DFT results

Crystal; Symmetry; Case; Method; Result
PtCo4Ni3; Pmm2; +1% biaxial strain in the (010) plane; DFT (PBEsol); "longest Pt–neighbour distance in the first coordination sphere 2.619 angstrom; lattice strain Δd/d0 of the (010) planes -1.230 %"
C₁₀H₈Cl₂F₂N₂Pt; P1̄, No. 2; -; r2SCAN+D3(BJ); longest Pt–neighbour distance in the first coordination sphere 2.011 angstrom
Ti2Pt3Ni3; Pmmm; -1% uniaxial strain along [010]; DFT (r2SCAN); "longest Pt–neighbour distance in the first coordination sphere 2.723 angstrom; mean transverse strain ε_trans 0.350 %"
PdPt₃Si₄ (palladium platinum silicide); P1̄, No. 2; ε_[100] = -1.5%, uniaxial; DFT (r2SCAN); "longest Pt–neighbour distance in the first coordination sphere 2.959 angstrom; mean transverse strain ε_trans 0.493 %"
PdPtGeSi; Pm, No. 6; ε_[001] = +2%, uniaxial; DFT (r2SCAN); "longest Pt–neighbour distance in the first coordination sphere 3.055 angstrom; mean transverse strain ε_trans -0.699 %"
AuCd-type PtNb; -; -; DFT (r2SCAN); longest Pt–neighbour distance in the first coordination sphere 2.899 angstrom
V₃PtB₄ (vanadium platinum boride); Pmmm, No. 47; (001) plane strained biaxially by +1.5%; DFT (r2SCAN); "longest Pt–neighbour distance in the first coordination sphere 2.247 angstrom; lattice strain Δd/d0 of the (001) planes -1.235 %"
alpha-Pt₃Nb; -; (100) plane strained biaxially by +1%; DFT (r2SCAN); "longest Pt–neighbour distance in the first coordination sphere 2.879 angstrom; lattice strain Δd/d0 of the (100) planes -0.852 %"
intermetallic Nb₁₆CuPt; Cmmm, No. 65; (010) plane strained biaxially by +1.6%; DFT (r2SCAN); "longest Pt–neighbour distance in the first coordination sphere 2.849 angstrom; lattice strain Δd/d0 of the (010) planes -1.910 %"
La2Pd4Pt2Al; C2/m; +1.2% uniaxial strain along [001]; DFT (r2SCAN); "longest Pt–neighbour distance in the first coordination sphere 2.492 angstrom; mean transverse strain ε_trans -0.390 %"
IrPtGeSi; Pm, No. 6; (010) plane strained biaxially by +0.75%; DFT (r2SCAN); "longest Pt–neighbour distance in the first coordination sphere 3.052 angstrom; lattice strain Δd/d0 of the (010) planes -0.713 %"
CoPt₇Ge₄ (cobalt platinum germanide); Pm, No. 6; (001) plane strained biaxially by +1%; DFT (PBEsol); "longest Pt–neighbour distance in the first coordination sphere 3.259 angstrom; lattice strain Δd/d0 of the (001) planes -1.306 %"